PBEsol+SOC predicts that the point defect As_{Se} in MgBeSe2 (I-42d) (1/16 substitution) has a net μ_spin per cell of 0.992 Bohr magnetons, a maximum local spin moment of 0.284 Bohr magnetons and a largest absolute orbital contribution to an atom's magnetic moment of 0.025 Bohr magnetons.